Computed values

LaY5N6 (lanthanum yttrium nitride) (#12), substitutional Sc impurity at the Y site (site 2 of 3), 1 out of 20 by HSE06 => substitutional energy 0.12 eV
β-Si3N4, substitutional Cd impurity at the Si site, 1 out of 18 by PBEsol => substitutional energy 8.33 eV
Mg2Pd3Si (magnesium palladium silicide) (#166), substitutional Bi impurity at the Si site, 1 out of 4 by r²SCAN+SOC (remark: doubtful: it includes the strain energy of another functional's geometry) => substitutional energy 1.81 eV
intermetallic Hf2Ni3Cu4 (#12), substitutional Mn impurity at the Hf site, 1 out of 8 by MACE-MPA-0 (machine-learned potential) => substitutional energy 1.55 eV
intermetallic HfRuRhIn (#216), substitutional Al impurity at the In site, 1 out of 8 by r²SCAN+SOC (remark: doubtful: it includes the strain energy of another functional's geometry) => substitutional energy -1.05 eV
Cs4O5At (I4), F substituting for O (site 2 of 2), 1 in 15 by r²SCAN+D3(BJ)-ATM => substitutional energy -3.49 eV
ZrTa5Al2C4 (P-3m1), Nb substituting for Ta (site 3 of 3), 1 in 20 by r²SCAN+SOC (remark: doubtful: it includes the strain energy of another functional's geometry) => substitutional energy 0.09 eV
ordered Hf0.25Zr0.75Bi (#59), substitutional As impurity at the Bi site (site 1 of 3), 1 out of 16 by HSE06 => substitutional energy -1.33 eV